r²SCAN+U predicts that the (10-14) surface of TiVO3 in R-3 has an ionization potential of 4.41 eV.
r²SCAN+U gives NiWB2O7 in P1, triclinic a volume of 9.3 Å³ per atom.
DFT (r2SCAN) gives Sc4NbN5 in I4/m, tetragonal a lowest plasma frequency of any direction of 4.17 eV, a highest plasma frequency of any direction of 5.79 eV, a plasma frequency along a of 4.17 eV, a plasma frequency along b of 4.17 eV, a plasma frequency along c of 5.79 eV and a root-mean-square Fermi velocity of 6.23 10⁵ m/s.
r²SCAN, for the best-conducting or the mean polarisation predicts that Mg5SiO4 in R-3m, rhombohedral has a photon energy at which transitions between bands give an ε2 of 1 for the best-conducting or the mean polarisation of 1.23 eV and an energy of the lowest plasmon for the best-conducting or the mean polarisation of 2.85 eV.